First-principles data

r²SCAN+rVV10 predicts that Sr4GeTeI2 (P2/m, no. 10) has an E(VB) − E(VB−1) of 0.44 eV. HSE06 gives Ba2ZnB6O12 (P-1, no. 2) a computed lowest direct bandgap of 6.27 eV and a computed E_g (with SOC) of 6.03 eV. r²SCAN+rVV10 gives CH4N4O2 (Fdd2) an effective mass of electrons of 7.80 mₑ. r2SCAN predicts that the Fe-Au-Al compound Fe2AuAl (I4/mmm, no. 139) has a ⟨V_Bader⟩(Fe) of 12.5 Å^3, a ⟨V_Bader⟩(Au) of 22.9 Å^3 and a ⟨V_Bader⟩(Al) of 7.4 Å^3.